[HSE06 ΔSCF on r2SCAN geometries] monoclinic HfO2 in P21/c, vacancy of O next to a vacancy of O, charge 0, on the O site with 4 Hf at 2.14 to 2.25 Å, atom: Hf with 5 O at 2.04 to 2.21 Å, 2.2 Å from the defect (remark: such values missed their lab check, which had only other elements; the frozen core may make Hf's shifts 10 to 20% too large): Hf 4f core-level shift (CLS) referenced to the ideal bulk crystal = -1.03 eV